Q: What does HSE06 on a learned potential's paths give for diffusion of interstitial calcium in Al2B2CaO7 (R-3c, rhombohedral) (ion charge: 2, path: the easiest)?
A: The migration energy is 1.10 eV.

Q: What does DFT (r2SCAN) give for diffusion of interstitial molybdenum in polar orthorhombic hafnia (Pca21, orthorhombic) (q = +2) (remark: If the spin changes on the way, to 2 unpaired electrons, the barrier in r2SCAN could be as low as 2.79 eV; If the spin changes on the way, to 2 unpaired electrons, the barrier in HSE06 could be as low as 2.98 eV)?
A: The migration barrier along [1 0 0] is 2.91 eV, the two-dimensional migration barrier ΔEm in the (0 1 0) plane (upper limit) is 3.16 eV and the upper-bound estimate of the three-dimensional migration energy barrier is 3.93 eV.